We ran HSE06 on V_O defect in the interface region of a-Al2O3 on a-SiO2 (6.1 Å into the amorphous SiO2 from interface 1, total charge 0, reaction: among the atoms of Si-Si + HF, a step that breaks F-H and forms Si-H and Si-F) (remark: one path at one site in one model; may include a change elsewhere in the stack; the reactants have a lower arrangement; not checked against measurements) and found that its energy of the initial state relative to the neutral site alone and HF in the gas is -0.03 eV.

When a regular Si-N bond near the interface of nitrided SiO2 on the polar faces of 4H-SiC (0.3 Å into the amorphous SiO2 from interface 1, the Si face, (0001), of 4H-SiC against nitrided SiO2, total charge 0, reaction: Si-N + HF → Si-F + H-N) is calculated with r²SCAN+rVV10 (remark: one path at one site in one model; an end point may not be fully relaxed; the path dips below its start; not checked against measurements), the energy of the initial state relative to the neutral site alone and HF in the gas is 0.29 eV.